First-principles data

According to optB88-vdW, Ni3PtGe2Si2 in Pm has a heat of formation of -0.36 eV/atom.

At the DFT (PBEsol) level, the P_{C} defect (site 3 of 4) in Ta5NbC6 in P2/m (8.33% P) shows an a of 5.513 Å, a b-axis length of 3.178 Å, a length of lattice vector c of 7.801 Å, an average distance from the impurity site to the 6 nearest atoms of 2.422 Å and a relative change in volume per atom of 3.876 %.

According to PET-MAD-S 1.6 (machine-learned potential), cubic TiS2 in Fd-3m has a heat of formation of -1.52 eV/atom. Experiment gives TiS2 (hexagonal, P-3m1) a formation enthalpy of -407.1 kJ/mol (298 K).

According to PET-MAD-S 1.6 (machine-learned potential), Li2KAgF4 in I-4 has a Voigt–Reuss–Hill shear modulus of 15.57 GPa, a modulus of elasticity (Hill average) of 41.91 GPa, an ω_max(Γ) of the simulation cell of 490.3 cm-1, a Poisson's ratio νH in the Hill approximation of 0.346, a polycrystalline longitudinal sound velocity of 4.206 km/s and an aggregate shear-wave velocity VS of 2.043 km/s.

According to PET-OMat-S (machine-learned potential), Cd substituting for Ag in NaAg2 in P6/mmm (1 in 18) has a ΔE_sub of -0.23 eV.

According to HSE06 hybrid DFT, a sheet of Zr2TeSe3 (remark: doubtful: the step to a band edge, which was taken from another method's bands, may not hold here) has a calculated VBM–CBM gap of 0.24 eV.

At the rev-vdW-DF2 level, a two-dimensional (2D) nanosheet of InOBr in Pmmn (2 layers) shows an energy of cleavage of 0.22 J m-2.

At the r2SCAN meta-GGA level, Cu substituting for Ag in α′-Ag3In in Pm-3m (1 in 24) shows a ΔE_sub of 0.33 eV.

At the DFT (PBE) level, a neutral Si-on-Ge antisite (3-fold site) in SnSi5C4Ge2 in P3m1 (36-atom cell) shows an average DOS within approximately ±0.4 eV of the Fermi level of 0.166 states/eV per atom.

According to DFT (PBEsol), a neutral Ge vacancy in GeS in R3m (32-atom cell) has an average outward displacement of the defect's nearest neighbors of 0.030 Å and a maximum change in position of a host atom of 0.107 Å.

According to DFT (PBEsol), a (0001)-oriented surface of Ti3Pb in P6_3/mmc (9.5 Å film) has a mean distance to the closest neighbouring atom of 2.784 Å, a film thickness t from the outermost nuclear positions of 7.835 Å and a shortest interatomic distance of 2.732 Å.

At the DFT (PBEsol) level, GeSi3 in C2/m shows a cell volume per atom of 20.6 Å³/atom.

According to PET-OMAD-S (machine-learned potential), NiAg in R-3m has a cell volume per atom of 13.5 Å³/atom.

According to DFT (PBE), the (10-10) surface of Zr2TiN3 in P-3m1 (5.5 Å film) has a work function Φ of 2.99 eV.

At the SevenNet-0 (machine-learned potential) level, Mg2Zn3CdO6 in Cm shows a bulk modulus B of 118 GPa.

At the DFT (PBE) level, a neutral Si vacancy (site 3 of 4) in Ir2PtNiSi4 in Pm (32-atom cell) shows an average outward displacement of the defect's nearest neighbors of -0.024 Å and a maximum change in position of a host atom of 0.133 Å.